With PBEsol+DMFT, we obtain for Mg substituting for In (12-fold site) in LaFeIn5 [P4/mmm] (1 in 20) (remark: not the ground state) a largest screened d-shell local moment in the paramagnetic phase of 1.653 μ_B and a highest instantaneous on-site magnetic moment of the d electrons of 2.237 μ_B.

With SevenNet-0 (machine-learned potential), we obtain for La₃Co₂Ge₄ [C2/m] (remark: without LO-TO splitting) an ω_max(Γ) of 228 cm-1.

Calculations on Pt6In8Si [R-3] with HSE06 yield an atomic volume of 19.4 Å3/atom.

With HSEsol, we obtain for a film with its surfaces parallel to the (112̄0) planes of Mn₂FeCo (~7 Å thick, outermost Mn replaced by Ni) a calculated band-gap energy of 0.00 eV.

Calculations on the Al₅P₂AsSb₂(100) surface [Imm2] (thickness t = 8.2 Å) with HSE06 yield a valence band maximum below the vacuum level of 5.75 eV.

With AM05, we obtain for a Ge atom occupying a Se lattice site in wurtzite MgSe [P6₃mc] (1 out of 24) (remark: doubtful: it includes the strain energy of another functional's geometry) a ΔE_sub of 4.88 eV.

With PBEsol, we obtain for TiSnS3Se [Imm2] an atomic volume of 22.2 Å3/atom.

With PBEsol, we obtain for CrRu₃Al₂ [Cmmm] an atomic volume of 12.9 Å3/atom.

Calculations on Mo₃Re₂S₇Te₃ [Cm] with HSE06+D3(BJ) yield a calculated band-gap energy of 0.55 eV.

With r2SCAN, we obtain for the Cu₂CdGeS₃Te(010) surface [Cm] (thickness t = 7.9 Å) a valence band maximum below the vacuum level of 5.62 eV.

With HSE06, we obtain for a C atom occupying a B lattice site in Sc₂Rh₄Pt₂B [I4/mmm] (1 out of 4) an electronic DOS in a window of about ±0.4 eV centered on the Fermi energy of 0.509 states/eV per atom.

Calculations on In₃Al₂As₃Sb₂ [Imm2] with PET-MAD-S 1.6+D3(BJ) (machine-learned potential) yield a Debye temperature derived from elastic moduli of 249.6 K.

With PET-OMAD-S (machine-learned potential), we obtain for La₅YSb₆ [C2/m] (remark: without LO-TO splitting) an ω_max(Γ) of 134 cm-1.

Calculations on InAl3As4 [P1] with r2SCAN yield an atomic volume of 24.1 Å3/atom.

Calculations on a Pb atom occupying a Sb lattice site in Zr₅FeSb₃ [P6₃/mcm] (1 out of 12) with PET-OMat-S (machine-learned potential) yield a ΔE_sub of 1.00 eV.

With PBEsol, we obtain for the MnAl₂Ge(001) surface [Cmcm] (thickness t = 15.7 Å) a mean nearest-neighbour distance of 2.465 Å, a film thickness measured between the outermost atomic centers of 14.29 Å and a shortest nearest-neighbor distance of 2.387 Å.